[HISS] low-density amorphous InGaZnO4 (5.24 g/cm³) with an O vacancy, N = 168 atoms, sample 4, E_F − E_CBM = 0, with respect to ½O2 (remark: a learned potential made the glass; not checked against measurements): formation energy of the most stable site plus percolation barrier for migration, charge +2 = 5.19 eV